Calculated properties

HSE06 predicts that monoclinic Al₂Cu₂Te₃Se (C2, #5) has a calculated Eg^dir of 2.06 eV, a density of 5.10 g/cc and an energy above the convex hull of competing phases of 13 meV atom⁻¹.
HSE06 predicts that 2H-CuAlO2 (P63/mmc) has a calculated Eg^dir of 3.94 eV, a density of 5.11 g/cc and an energy above the convex hull of competing phases of -35 meV atom⁻¹. As measured, CuAlO2 (rhombohedral, R-3m) has a density of 5.104 g/cm³ (X-ray).
HSE06 gives monoclinic CuCsS₃ (C2/c, #15) a calculated Eg^dir of 2.09 eV.
HSE06 gives orthorhombic disilver selenide (Pnma, #62) a calculated Eg^dir of 0.32 eV. Experiment gives Ag2Se (β, orthorhombic, P212121) a band gap of 0.15 eV (bulk).
HSE06 gives Sr3Ta2O8 (R-3m) a calculated Eg^dir of 5.74 eV.
HSE06 gives ZnPt3O6 (Cmmm) a calculated Eg^dir of 1.29 eV.
HSE06 predicts that monoclinic Sb₂TeS₂ (C2/m, #12) has a calculated Eg^dir of 1.73 eV.
HSE06 gives triclinic Zr₃Y₄O₁₂ (P1̄, #2) a calculated Eg^dir of 5.96 eV and a calculated energy gap including spin-orbit interaction of 5.83 eV.
HSE06 gives monoclinic TlKGeSe₃ (C2/m, #12) a calculated Eg^dir of 2.17 eV.
r²SCAN+rVV10 predicts that Zn2BeO3 (Cmc21) has a calculated Eg^dir of 2.66 eV.
r²SCAN0 gives orthorhombic CdMg₂O₃ (Immm, #71) a calculated Eg^dir of 5.54 eV, a density of 5.52 g/cc and an energy above the convex hull of competing phases of 88 meV atom⁻¹.
r²SCANh gives monoclinic Al₄CdP₄Se (Cm, #8) a calculated Eg^dir of 3.14 eV, a calculated energy gap including spin-orbit interaction of 2.61 eV, a density of 3.23 g/cc and an energy above the convex hull of competing phases of 30 meV atom⁻¹.
HSE06+D3 gives rhombohedral HgK₄As₂ (R3̄m, #166) a calculated Eg^dir of 1.60 eV, a density of 3.37 g/cc and an energy above the convex hull of competing phases of -52 meV atom⁻¹.
HSE06 predicts that kesterite SnZnAg₂Te₄ has a calculated Eg^dir of 0.85 eV and a calculated energy gap including spin-orbit interaction of 0.62 eV.
HSE06 predicts that Ga4SnSb2Te (I-4) has a calculated Eg^dir of 0.70 eV.
r²SCAN predicts that rhombohedral CuLaTe₂ (R3̄m, #166) has a calculated Eg^dir of 2.15 eV.